First-principles data

Formula	Symmetry	Case	experiment	Functional	Remark	Result
In2SnF6	#12	-	-	DFT (PBEsol)	-	harmonic mean of the directional hole effective masses 1.074 mₑ
Cu4Al2InBS8	#5	+0.5% biaxial strain in the (001) plane	-	SCAN	-	harmonic mean of the directional hole effective masses 0.919 mₑ
ZnAs2Te	#160	+1% biaxial strain in the (0001) plane, other dimensions held	-	rev-vdW-DF2	-	harmonic mean of the directional hole effective masses 0.244 mₑ; strain energy Es 1.744 meV/atom; average in-plane stress (tensile positive) 1.158 GPa
Ag2MgGeS4	#121	-	-	DFT (PBEsol)	-	harmonic mean of the directional hole effective masses 2.869 mₑ
RbKCdO2	#107	+3% biaxial strain in the (001) plane, other dimensions held	-	mBEEF	doubtful	harmonic mean of the directional hole effective masses 2.891 mₑ
NaIBr6	#2	-	-	MGGAC	doubtful	harmonic mean of the directional hole effective masses 0.812 mₑ
BaSrHfS4	Cmmm	-0.5% biaxial strain in the (001) plane	-	HSE06 hybrid DFT	doubtful	harmonic mean of the directional hole effective masses 0.812 mₑ
dry ice (carbon dioxide)	-	-	-	r²SCAN-L	doubtful	harmonic mean of the directional hole effective masses 5.605 mₑ
CB4Cl6O	#160	+4.5% shear strain between [11-20] and [0001]	-	TASK	doubtful	harmonic mean of the directional hole effective masses 5.217 mₑ
Mg2HgS2Te	#44	-	-	r2SCAN meta-GGA	-	harmonic mean of the directional hole effective masses 0.618 mₑ
MgGeO2	#107	-	-	LDA (VWN)	-	harmonic mean of the directional hole effective masses 1.021 mₑ
InBNP	#12	-	-	rev-vdW-DF2	-	harmonic mean of the directional hole effective masses 0.393 mₑ; VRH shear modulus G 35.71 GPa; modulus of elasticity (Hill average) 94.87 GPa; Voigt-Reuss-Hill Poisson ratio ν_VRH 0.328
Ge2N2O	Cmc21	-2% uniaxial strain along [010]	-	DFT (PBEsol)	-	harmonic mean of the directional hole effective masses 1.638 mₑ; strain energy Es 2.512 meV/atom; tension-positive uniaxial stress -2.677 GPa
CdSiP2 (cadmium silicon phosphide)	#122	-2.4% uniaxial strain along [110]	unstrained CdSiP2 (chalcopyrite, I-42d): hole mass = 0.7 m_e	vdW-DF-cx	-	harmonic mean of the directional hole effective masses 0.286 mₑ
Br (bromine)	#217	-	-	GLLB-SC	-	harmonic mean of the directional hole effective masses 2.379 mₑ
SiSe2 (silicon diselenide)	#72	+1.5% uniaxial strain along [100], other dimensions held	-	DFT-LDA	-	harmonic mean of the directional hole effective masses 1.525 mₑ
Sn2GeSe6	#148	-	-	optPBE-vdW	doubtful: the gap is so narrow that the bands may be inverted	harmonic mean of the directional hole effective masses 0.417 mₑ
C28H30O2S2	#2	at 3 GPa	-	TASK	-	harmonic mean of the directional hole effective masses 1.638 mₑ
LiLuO2	#141	-0.75% biaxial strain in the (110) plane	-	TASK	-	harmonic mean of the directional hole effective masses 0.988 mₑ
Sr2Ni3O8	#12	-	-	BEEF-vdW	doubtful	harmonic mean of the directional hole effective masses 3.181 mₑ
C16H10ZnN4O2	#2	-	-	vdW-DF3-opt2	-	harmonic mean of the directional hole effective masses 2.409 mₑ
CsSrBi	#129	at 1 GPa	-	HSEsol	doubtful	harmonic mean of the directional hole effective masses 0.945 mₑ
Li4Nb4SO7	#8	+2.25% biaxial strain in the (001) plane, other dimensions held	-	BEEF-vdW	-	harmonic mean of the directional hole effective masses 0.752 mₑ
HfSi3O8	#12	-	-	AM05	-	harmonic mean of the directional hole effective masses 1.540 mₑ